[r2SCAN+rVV10] one Ag atom on free-standing monolayer 1H-MoS2 with two neighbouring S vacancies in the upper face, where it lands from below: net atomic charge of Ag from Bader analysis = 0.54 e, Hirshfeld-partitioned spin magnetization on Ag = 0.01 Bohr magnetons, spin moment of the whole cell (N↑ − N↓) = 1 Bohr magnetons, minimum Ag–S distance = 2.60 angstrom
[PBE0-D3(BJ) on r2SCAN+rVV10 geometries] a-HfO2, one Ar atom, min.-energy site, 1 cell, d(center–nearest atom) = 2.34 Å in pristine glass, min. contact d(Ar···O) = 2.57 Å (remark: not checked against measurements; a learned potential made the glass; bonds of the glass change): insertion energy (from the gas phase, negative when bound) = 1.65 eV
[HSE06 ΔSCF on r2SCAN geometries] amorphous InGaZnO4, O atom (neighbours Ga at 1.86 Å (which has 4 O), Zn at 2.03 Å (5 O), In at 2.20 Å (6 O), In at 2.31 Å (6 O); 3.73 Å from the defect) at an O vacancy holding one H (charge +1; as H on metal; the missing O was bonded to 1 In, 2 Ga and 1 Zn; nearest metals Zn at 2.0 Å, Ga at 2.2 Å, In at 2.3 Å, Zn at 3.3 Å and Ga at 3.4 Å) (remark: not checked against measurements; a learned potential made the glass; includes a lasting rearrangement of the glass; without the cell's charged background, about 0.2 eV higher per unit of positive charge): O 1s binding energy relative to the average for oxygen in the defect-free film = 0.16 eV
[transition-state theory on HSE06-D3(BJ)//r2SCAN+rVV10] methylated amorphous SiO2 with 2.8 Si-CH3/nm² and 1.4 OH/nm² (model of SiOCH), reaction O-H* + B2H6 → O-BH2* + BH3* + H2 (with further changes of bonds), 1.45 nm² surface unit cell, gas-phase pressure of 10 Pa (remark: r2SCAN+rVV10 missed its lab check on sticking probabilities; one patch of a glass that a learned potential made; other bonds change too; the slab may have a lower form): activation energy for reaction out of the adsorbed state from the Arrhenius equation at 250 °C = 1.15 eV, log10 of the forward rate constant from the adsorbed state (s⁻¹) at 250 °C = 0.6, log10(k_rev/s⁻¹) at 250 °C = 4.0, decadic logarithm of the reaction probability per incident molecule at 250 °C = -10.7
[harmonic transition-state theory on optB88-vdW//rev-vdW-DF2] reaction Mo((CH3)3CN)2(N(CH3)2)2* + O* → Mo((CH3)3CN)2(CH3NCH2)(N(CH3)2)* + OH* on Mo(110) (remark: the same calculation in rev-vdW-DF2 missed its lab check on barriers): common logarithm of the rate constant of the forward reaction in s⁻¹ per site, at 200 °C and unit coverages = -2.1, common logarithm of the rate constant of the forward reaction in s⁻¹ per site, at 300 °C and unit coverages = 0.5, common logarithm of the rate constant of the forward reaction in s⁻¹ per site, at 400 °C and unit coverages = 2.3, log10 of the reverse rate coefficient in s⁻¹ per surface site at 300 °C, for unit coverages of the reacting species = 1.6
[optB88-vdW//rev-vdW-DF2] reaction Ru(CH3C(CH2)CC(CH2)CH3)(EtCp)* → Ru(EtCp)* + CH3C(CH2)CC(CH2)CH3* on Ru(10-11) (remark: the same calculation in rev-vdW-DF2 missed its lab check): activation energy from the adsorbed reactant = 0.21 eV
[transition-state theory on r2SCAN+rVV10] amorphous Si3N4 with 4.3 NH2 and 4.3 NH per nm², WF6 adsorbed, 1.16 nm² cell, gas at 10 Pa (remark: not checked against measurements; one patch of a glass that a learned potential made; the adsorbed molecule has a nearly broken bond; the slab has a lower form): base-10 logarithm of the equilibrium fractional coverage of the intact adsorbate at 250 °C, without reactions = -2.9
[HSE06 ΔSCF on r2SCAN+rVV10 geometries] bare Si(100) in the p(2×2) buckled-dimer reconstruction, surface Si atom (bonded to 3 Si, and to Ga of the adsorbate; 0.1 Å below the adsorbate-free surface's top heavy atom) beside intact adsorbed GaMe3, coverage = 0.85/nm2 (remark: its lab check passed, but had no case like this; at best metastable, as a reacted form is lower): Si 2p3/2 core-level binding energy (CLBE, from the surface's pre-adsorption vacuum level, aligned to one measured peak) = 103.70 eV, E_B(Si 2p3/2) − E_B(substrate Si 2p3/2) = -0.60 eV
[r2SCAN] amorphous In-Ga-Zn oxide (In:Ga:Zn = 1:1:2), O atom (bonded to 2 In and 2 Zn; 3.88 Å from the defect) at interstitial H (charge +1; as a hydroxyl; nearest metals Zn at 2.3 Å, Ga at 2.4 Å, Ga at 2.7 Å, Zn at 2.9 Å and Zn at 3.1 Å) (remark: not checked against measurements; a learned potential made the glass; includes a lasting rearrangement of the glass; without the cell's charged background, about 0.2 eV higher per unit of positive charge; with the core hole its sign may differ): O 1s BE shift (initial state only) vs. mean O BE of the defect-free film = -0.24 eV, O 1s binding energy shift in the initial-state approximation, relative to the same atom without the defect = 0.41 eV
[r2SCAN] a-InGaZnO (In:Ga:Zn = 4:1:1), Ga atom (bonded to 5 O; 3.93 Å from the defect) at an O vacancy (charge +2; the missing O was bonded to 3 In and 1 Ga; nearest metals In at 2.2 Å, Ga at 2.2 Å, In at 2.4 Å, In at 2.7 Å and Zn at 3.0 Å) (remark: such values missed their lab check; a learned potential made the glass; includes a lasting rearrangement of the glass): quadrupole interaction constant C_Q of the ⁷¹Ga nucleus = 13.8 MHz, electric-field-gradient (EFG) asymmetry η = 0.28